With HSE06-D3(BJ)//r2SCAN+rVV10 with a ωB97M-V cluster correction, we obtain for the reaction O-H* + Ta(NtBu)(NMe2)3 → O-Ta(NtBu)(NMe2)2* + HNMe2 (first ligand exchange) on α-cristobalite SiO2(101) with 4.9 single silanols per nm² (1.63 nm² cell) (remark: not checked against measurements) an adsorption energy before reaction (negative if bound) of -1.18 eV, a reaction energy (from the separated reactants to the separated products) of -1.60 eV, a reaction energy (from the separated reactants to the adsorbed products, before desorption) of -2.55 eV and a desorption energy of the gaseous product of 0.96 eV. With r2SCAN+rVV10, we obtain for a free-standing (011) film of 8 cation layers cut from antipolar orthorhombic (Pbca) ZrO2 (indexed on a 10.1 × 5.3 × 5.1 Å cell, with 6 H2O taken up on each face per 74 Å² cell) (remark: not checked against measurements) a change from the bulk in the spacing between cation layers 1 and 2 (counted from the surface, mean of both faces) of -4.1 %, a change from the bulk in the spacing between cation layers 3 and 4 (counted from the surface, mean of both faces) of -0.8 % and a change from the bulk in the spacing between cation layers 4 and 5 (counted from the surface, mean of both faces) of 0.7 %. With PBE0-D3(BJ) on r2SCAN+rVV10 geometries, we obtain for the reaction Si-CH3 + HBr → Si-Br + CH4 of one molecule with one Si-CH3 bond in hydrogenated amorphous silicon carbide (SiC:H) with 42% H (modelled as Si40C44H60) (at one 1.89 Å bond picked as typical, with the attacked Si bonded to 4 C, and the leaving C to 3 H and 1 Si at angles of 111°, 111° and 112° to the bond) (remark: not checked against measurements; the glass is a bond-switching model) an energy of the molecule beside the bond before it reacts (relative to the free gas and the empty glass) of 0.66 eV. Calculations on an O atom (bonded to 2 In and 2 Zn; 3.16 Å from the defect) at interstitial H (charge -1; as a hydroxyl; nearest metals In at 2.3 Å, In at 2.5 Å, Zn at 2.5 Å, Zn at 2.6 Å and Zn at 2.7 Å) in amorphous phase of In-Ga-Zn-O with 2:1:3 cation stoichiometry with HSE06 on r2SCAN geometries (remark: such values missed their lab check; a learned potential made the glass; metals trap two of the electrons, and in HSE06 such forms are almost never as stable as charge +1) yield a quadrupole coupling C_Q of ¹⁷O of -2.72 MHz.